Calculated properties

amorphous SiO2 with 4.1 OH per nm², reaction O-H* + PH3 → O-PH2* + H2, 1.45 nm² cell, gas at 10 Pa
functional: transition-state theory on HSE06-D3(BJ)//r²SCAN+rVV10
remark: r2SCAN+rVV10 missed its lab check on sticking probabilities; one patch of a glass that a learned potential made; the slab has a lower form
log10 of the net rate per site in s⁻¹, ignoring competing reactions (150 °C): -28.6
log10 of the net rate per site in s⁻¹, ignoring competing reactions (250 °C): -23.0
log10 of the net rate per site in s⁻¹, ignoring competing reactions (350 °C): -19.2
log10 of the net rate per site in s⁻¹, ignoring competing reactions (450 °C): -16.4

clean Ru(0001) surface, reaction Ru(dmbd)(CO)3 → C9H9O3Ru* + H* (by C-H scission; Ru(dmbd)(CO)3 = tricarbonyl(2,3-dimethylbutadiene)ruthenium) at a full inhibitor layer of bis(dimethylamino)dimethylsilane (bound by SiMe2(NMe2)2 → SiC6H17N2* + ½ H2; 1.9 per nm²), at a gas pressure of 10 Pa, in a 1.57 nm² simulation cell
functional: transition-state theory on optB88-vdW//r²SCAN+rVV10
remark: not checked against measurements; an unconfirmed saddle; assumes that the H is carried off; the inhibitors move aside, over an unknown barrier; with estimated vibrations
log10 of the net rate per site in s⁻¹, ignoring competing reactions (150 °C): -11.6
log10 of the net rate per site in s⁻¹, ignoring competing reactions (250 °C): -9.9
log10 of the net rate per site in s⁻¹, ignoring competing reactions (350 °C): -8.8

clean W(110) surface, reaction Hf(NMe2)4 → C8H23HfN4* + H* (by C-H scission; Hf(NMe2)4 = tetrakis(dimethylamido)hafnium) at a full inhibitor layer of benzenethiol (bound by PhSH → C6H5* + S* + ½ H2; 2.0 per nm²), at a gas pressure of 10 Pa, in a 1.48 nm² simulation cell
functional: transition-state theory on rev-vdW-DF2//r²SCAN+rVV10
remark: not checked against measurements; a product has no bond to the surface, and might desorb; an unconfirmed saddle; assumes that the H is carried off; with estimated vibrations
log10 of the net rate per site in s⁻¹, ignoring competing reactions (150 °C): -2.5
log10 of the net rate per site in s⁻¹, ignoring competing reactions (250 °C): -3.3
log10 of the net rate per site in s⁻¹, ignoring competing reactions (350 °C): -3.8

amorphous Si3N4 with 4.3 NH2 and 4.3 NH per nm², carrying the product of Mo(PhEt)2 → Mo(PhEt)* + PhEt, reaction Mo(PhEt)* + H2 → Mo(H2)* + PhEt (with further changes of bonds, with the co-reactant's H-H bond parted), at a gas pressure of 10 Pa, in a 1.16 nm² simulation cell
functional: transition-state theory on optB88-vdW//r²SCAN+rVV10
remark: not checked against measurements; a lower path may exist; its edge-sharing tetrahedra may be unusually reactive; one patch of a glass that a learned potential made; other bonds change too; the precursor's own reaction is doubtful; the saddle covers only part of the step; the slab has a lower form
log10 of the net rate per site in s⁻¹, ignoring competing reactions (150 °C): -13.9
log10 of the net rate per site in s⁻¹, ignoring competing reactions (250 °C): -10.6
log10 of the net rate per site in s⁻¹, ignoring competing reactions (350 °C): -8.3
log10 of the net rate per site in s⁻¹, ignoring competing reactions (450 °C): -6.7

amorphous Al2O3 with 7.2 OH per nm², reaction O-H* + Mo(NMe2)4 → O-Mo(NMe2)3* + HNMe2 (Mo(NMe2)4 = tetrakis(dimethylamido)molybdenum), 1.11 nm² cell, gas at 10 Pa
functional: transition-state theory on rev-vdW-DF2//r²SCAN+rVV10
remark: this method missed its lab check on sticking probabilities; a lower path may exist; a lower, reacted state exists; a structure isn't fully relaxed; one patch of a glass that a learned potential made; the slab has a lower form
log10 of the net rate per site in s⁻¹, ignoring competing reactions (150 °C): 4.2
log10 of the net rate per site in s⁻¹, ignoring competing reactions (250 °C): 3.5
log10 of the net rate per site in s⁻¹, ignoring competing reactions (350 °C): 2.2
log10 of the net rate per site in s⁻¹, ignoring competing reactions (450 °C): 1.2

bare TiN(100) slab, reaction HfCl4 → HfCl3* + Cl* at a full inhibitor layer of pyridine (bound by pyridine → C5H4N* + ½ H2; 4.5 per nm²), at a gas pressure of 10 Pa, in a 1.78 nm² simulation cell
functional: transition-state theory on r²SCAN+rVV10
remark: not checked against measurements; from a constrained structure, not a true saddle; other bonds change too; the inhibitors move aside, over an unknown barrier; the product can fall back, so it assumes a further step that takes 1 s; the top may be a constrained point on the way into the layer; with estimated vibrations
log10 of the net rate per site in s⁻¹, ignoring competing reactions (150 °C): -13.6
log10 of the net rate per site in s⁻¹, ignoring competing reactions (250 °C): -12.8
log10 of the net rate per site in s⁻¹, ignoring competing reactions (350 °C): -12.8

clean Mo(110) surface, reaction [C5H7O2]* + Ru(tmm)(CO)3 → [C5H7O2]Ru(tmm)(CO)2* + CO (Ru(tmm)(CO)3 = tricarbonyl(trimethylenemethane)ruthenium) at a full inhibitor layer of acetylacetone (enol) (bound by Hacac → C5H7O2* + ½ H2; 3.3 per nm²), less one molecule per cell,, at a gas pressure of 10 Pa, in a 1.54 nm² simulation cell
functional: transition-state theory on optB88-vdW//r²SCAN+rVV10
remark: not checked against measurements; from a constrained structure, not a true saddle; the constraint may raise the top; with estimated vibrations
log10 of the net rate per site in s⁻¹, ignoring competing reactions (150 °C): -9.7
log10 of the net rate per site in s⁻¹, ignoring competing reactions (250 °C): -8.4
log10 of the net rate per site in s⁻¹, ignoring competing reactions (350 °C): -7.5

a-HfO2 slab with 6.7 surface OH per nm², reaction O-[C4H12NSi]* + Hf(NEtMe)4 → O-Hf(NEtMe)3* + [C4H12NSi]NEtMe (Hf(NEtMe)4 = tetrakis(ethylmethylamido)hafnium) at a full inhibitor layer of bis(dimethylamino)dimethylsilane (bound by SiMe2(NMe2)2 + H* → SiC4H12N* + C2H7N; 1.7 per nm²), less one molecule per cell,, at a gas pressure of 10 Pa, in a 1.19 nm² simulation cell
functional: transition-state theory on rev-vdW-DF2//r²SCAN+rVV10
remark: not checked against measurements; crowded by its periodic images; from a constrained structure, not a true saddle; one patch of a glass that a learned potential made; with estimated vibrations
log10 of the net rate per site in s⁻¹, ignoring competing reactions (150 °C): -9.0
log10 of the net rate per site in s⁻¹, ignoring competing reactions (250 °C): -8.6
log10 of the net rate per site in s⁻¹, ignoring competing reactions (350 °C): -8.4